DFT results

Calculations on the (N_O + Ta_Hf) complex in baddeleyite-type hafnia (at the O site with 4 Hf neighbors (average distance 2.20 Å), spin moment 1 μB in the -1 charge state and 2 μB in the -2 charge state) with HSE06 hybrid DFT (remark: the pair isn't bound at some charges; such values missed their lab check) yield a relaxation energy (charge -1, from the geometry of charge -2) of 0.76 eV, a Huang Rhys factor (charge -1, from the geometry of charge -2) of 14, an effective phonon energy (charge -1, along the -1/-2 configuration coordinate) of 47 meV, a relaxation energy (charge -2, from the geometry of charge -1) of 0.67 eV, a Huang Rhys factor (charge -2, from the geometry of charge -1) of 12 and an effective phonon energy (charge -2, along the -1/-2 configuration coordinate) of 43 meV.

Calculations on the (V_O + V_O) complex in α-quartz silicon dioxide (spin magnetic moments of 1 and 0 μB in charge states +3 and +2, respectively, metastable in charge state +2) with HISS (remark: one charge is never the lowest (negative U); an unsure charge correction; such values missed their lab check) yield a relaxation energy (charge +3, from the geometry of charge +2) of 1.99 eV and a relaxation energy (charge +2, from the geometry of charge +3) of 2.86 eV.

Calculations on N_O in rutile germania (space group P42/mnm) (spin magnetic moments of 1 and 0 μB in charge states +4 and +3, respectively, metastable in charge state +3) with DD-r²SCAN (remark: it has rearranged away from the named sites; the same atoms are lower as another defect; one charge is never the lowest (negative U); such values missed their lab check) yield a relaxation energy (charge +4, from the geometry of charge +3) of 1.64 eV, a Huang Rhys factor (charge +4, from the geometry of charge +3) of 37, an effective phonon energy (charge +4, along the +4/+3 configuration coordinate) of 39 meV, a relaxation energy (charge +3, from the geometry of charge +4) of 1.98 eV, a Huang Rhys factor (charge +3, from the geometry of charge +4) of 36 and an effective phonon energy (charge +3, along the +4/+3 configuration coordinate) of 51 meV.

Calculations on the (Te_As + V_As) complex in zinc-blende gallium(III) arsenide (space group F-43m) (N↑ − N↓ equivalent to 1 μB at q = +1 and 0 μB at q = 0) with HISS (remark: one charge is never the lowest (negative U); such values missed their lab check) yield a relaxation energy (charge 0, from the geometry of charge +1) of 0.61 eV.

Calculations on the (Mg_Si + Si_N) complex in beta-silicon nitride (N site, CN = 3 (Si), d_avg = 1.74 Å, M = 1 μB (q = +2), 0 μB (q = +1), metastable at q = +1) with r2SCAN meta-GGA (remark: it has rearranged away from the named sites; a lower electronic state was found; such values missed their lab check) yield a relaxation energy (charge +2, from the geometry of charge +1) of 0.91 eV, a Huang Rhys factor (charge +2, from the geometry of charge +1) of 29, an effective phonon energy (charge +2, along the +2/+1 configuration coordinate) of 26 meV, a relaxation energy (charge +1, from the geometry of charge +2) of 0.91 eV, a Huang Rhys factor (charge +1, from the geometry of charge +2) of 21 and an effective phonon energy (charge +1, along the +2/+1 configuration coordinate) of 35 meV.

With r2SCAN meta-GGA, we obtain for a vacancy of B in h-BN (space group P63/mmc) (net spin 1 μB at charge -2 and 0 μB at charge -3, in a metastable form at charge -2) (remark: an unsure charge correction; such values missed their lab check) a relaxation energy (charge -2, from the geometry of charge -3) of 1.20 eV and a relaxation energy (charge -3, from the geometry of charge -2) of 0.52 eV.

With HSE06 hybrid DFT, we obtain for vanadium on the Al site in sapphire (aluminum oxide) (N↑ − N↓ equivalent to 2 μB at q = 0 and 3 μB at q = -1) (remark: such values missed their lab check) a relaxation energy (charge 0, from the geometry of charge -1) of 1.16 eV, a Huang Rhys factor (charge 0, from the geometry of charge -1) of 13, an effective phonon energy (charge 0, along the 0/-1 configuration coordinate) of 84 meV, a relaxation energy (charge -1, from the geometry of charge 0) of 1.16 eV, a Huang Rhys factor (charge -1, from the geometry of charge 0) of 13 and an effective phonon energy (charge -1, along the 0/-1 configuration coordinate) of 82 meV.

With HSE06 hybrid DFT, we obtain for Au on Si's site next to interstitial Mn in diamond cubic Si (space group Fd-3m) (net spin 3 μB at charge +1 and 4 μB at charge 0) (remark: may be a broken-symmetry spin state; such values missed their lab check) a relaxation energy (charge +1, from the geometry of charge 0) of 0.10 eV, a Huang Rhys factor (charge +1, from the geometry of charge 0) of 5.1, an effective phonon energy (charge +1, along the +1/0 configuration coordinate) of 19 meV, a relaxation energy (charge 0, from the geometry of charge +1) of 0.09 eV, a Huang Rhys factor (charge 0, from the geometry of charge +1) of 4.9 and an effective phonon energy (charge 0, along the +1/0 configuration coordinate) of 19 meV.

With r2SCAN meta-GGA, we obtain for interstitial Si in 3C-SiC (space group F-43m) (net spin 0 μB at charge +4 and 1 μB at charge +3) (remark: depends on the cell's size; such values missed their lab check) a relaxation energy (charge +4, from the geometry of charge +3) of 0.14 eV, a Huang Rhys factor (charge +4, from the geometry of charge +3) of 1.5, an effective phonon energy (charge +4, along the +4/+3 configuration coordinate) of 69 meV, a relaxation energy (charge +3, from the geometry of charge +4) of 0.13 eV, a Huang Rhys factor (charge +3, from the geometry of charge +4) of 1.4 and an effective phonon energy (charge +3, along the +4/+3 configuration coordinate) of 61 meV.

Calculations on Sn on In's site next to a vacancy of O in bixbyite In2O3 (space group Ia-3) (on the In site with 6 O neighbours at a mean 2.19 Å, net spin 1 μB at charge +2 and 0 μB at charge +1) with HISS (remark: one charge is never the lowest (negative U); the pair isn't bound at some charges; such values missed their lab check) yield a relaxation energy (charge +2, from the geometry of charge +1) of 1.04 eV, a Huang Rhys factor (charge +2, from the geometry of charge +1) of 39, an effective phonon energy (charge +2, along the +2/+1 configuration coordinate) of 23 meV and an effective phonon energy (charge +1, along the +2/+1 configuration coordinate) of 24 meV.

With r²SCAN+rVV10 with HSE06 band edges, we obtain for Mn_i in tellurium-I (remark: an unsure finite-size correction; a lower state may be missing; unreliable, as a larger cell changes the relaxation energy greatly; this method missed its lab check on levels) a relaxation energy (hole capture at charge +1) of 0.37 eV.

With HSE06 hybrid DFT, we obtain for Ga_P in zinc-blende gallium(III) phosphide (N↑ − N↓ equivalent to 3 μB at q = +1 and 2 μB at q = 0) (remark: the spin is unsure; such values missed their lab check) a relaxation energy (charge +1, from the geometry of charge 0) of 0.28 eV, a Huang Rhys factor (charge +1, from the geometry of charge 0) of 14, an effective phonon energy (charge +1, along the +1/0 configuration coordinate) of 19 meV, a relaxation energy (charge 0, from the geometry of charge +1) of 0.32 eV, a Huang Rhys factor (charge 0, from the geometry of charge +1) of 14 and an effective phonon energy (charge 0, along the +1/0 configuration coordinate) of 22 meV.

With r2SCAN meta-GGA, we obtain for Cr_Al in wurtzite aluminum nitride (N↑ − N↓ equivalent to 3 μB at q = 0 and 4 μB at q = -1) (remark: such values missed their lab check) a relaxation energy (charge 0, from the geometry of charge -1) of 0.74 eV, a Huang Rhys factor (charge 0, from the geometry of charge -1) of 9.6, an effective phonon energy (charge 0, along the 0/-1 configuration coordinate) of 70 meV, a relaxation energy (charge -1, from the geometry of charge 0) of 0.74 eV, a Huang Rhys factor (charge -1, from the geometry of charge 0) of 9.9 and an effective phonon energy (charge -1, along the 0/-1 configuration coordinate) of 66 meV.

Calculations on Pd on Si's site in zinc-blende GeSi (space group F-43m) with DD-RSH-CAM (remark: unreliable, as a larger cell changes the relaxation energy greatly) yield a relaxation energy (hole capture at charge -1) of 0.15 eV.

With r2SCAN meta-GGA, we obtain for interstitial H in 2H-MoS2 (space group P63/mmc) (net spin 1 μB at charge 0 and 0 μB at charge -1) (remark: such values missed their lab check) a relaxation energy (charge 0, from the geometry of charge -1) of 0.08 eV, a Huang Rhys factor (charge 0, from the geometry of charge -1) of 3.5, an effective phonon energy (charge 0, along the 0/-1 configuration coordinate) of 22 meV, a relaxation energy (charge -1, from the geometry of charge 0) of 0.09 eV, a Huang Rhys factor (charge -1, from the geometry of charge 0) of 3.5 and an effective phonon energy (charge -1, along the 0/-1 configuration coordinate) of 26 meV.

Calculations on Au_Sn in tetragonal rutile stannic oxide (N↑ − N↓ equivalent to 1 μB at q = 0 and 2 μB at q = -1) with r2SCAN meta-GGA (remark: the spin is unsure; one charge would lose its carrier to a band; such values missed their lab check) yield a relaxation energy (charge 0, from the geometry of charge -1) of 0.87 eV, a Huang Rhys factor (charge 0, from the geometry of charge -1) of 16, an effective phonon energy (charge 0, along the 0/-1 configuration coordinate) of 46 meV, an effective phonon energy (charge -1, along the 0/-1 configuration coordinate) of 44 meV and an emission width at 0 K (hole capture at charge -1) of 0.46 eV.